Tl2CdSnTe4 (I-42m), temperature: 900, carriers: electrons, doping: 19 | DFT-r2SCAN | AMSET electron mobility along the second-best axis at 900 K: 15 cm2/V·s | relative contribution of polar optical phonons to electron scattering in the pure crystal at 900 K: 97 % | inverse electron lifetime due to polar phonons in the impurity-free crystal at 900 K: 267.8 per ps | AMSET carrier mobility at an n-type doping level of 10¹⁹ cm⁻³ and T = 900 K: 16 cm2/V·s | electron conductivity σ<sub>n</sub> at 900 K (10¹⁹ electrons/cm³, AMSET): 26 S/cm | peak n-type thermoelectric power factor S²σ at 900 K along the most favorable axis, from AMSET: 12.2 μW/(cm K²)
double perovskite La<sub>2</sub>MgPtO<sub>6</sub>, temperature: 900, carriers: electrons, doping: 19 | DFT-r2SCAN | AMSET electron mobility along the second-best axis at 900 K: 0.0 cm2/V·s | relative contribution of polar optical phonons to electron scattering in the pure crystal at 900 K: 94 % | inverse electron lifetime due to polar phonons in the impurity-free crystal at 900 K: 1111.2 per ps | AMSET carrier mobility at an n-type doping level of 10¹⁹ cm⁻³ and T = 900 K: 0.0 cm2/V·s | electron conductivity σ<sub>n</sub> at 900 K (10¹⁹ electrons/cm³, AMSET): 1 S/cm | peak n-type thermoelectric power factor S²σ at 900 K along the most favorable axis, from AMSET: 2.7 μW/(cm K²)
sulvanite-type Cu<sub>3</sub>VTe<sub>4</sub>, temperature: 900, carriers: electrons, doping: 19 | DFT-r2SCAN | AMSET electron mobility along the second-best axis at 900 K: 5 cm2/V·s | relative contribution of polar optical phonons to electron scattering in the pure crystal at 900 K: 82 % | inverse electron lifetime due to polar phonons in the impurity-free crystal at 900 K: 78.7 per ps | AMSET carrier mobility at an n-type doping level of 10¹⁹ cm⁻³ and T = 900 K: 4 cm2/V·s | electron conductivity σ<sub>n</sub> at 900 K (10¹⁹ electrons/cm³, AMSET): 7 S/cm | peak n-type thermoelectric power factor S²σ at 900 K along the most favorable axis, from AMSET: 30.9 μW/(cm K²)